Computed values

interstitial Cr impurity in hydrogenated silicon carbonitride dielectric (amorphous SiCN:H, [H] = 39 at.%), charge +3, mean over cells' lowest sites | DFT-r2SCAN (remark: this method missed its lab check; the glass is a bond-switching model) | d_NN of Cr: 1.83 angstrom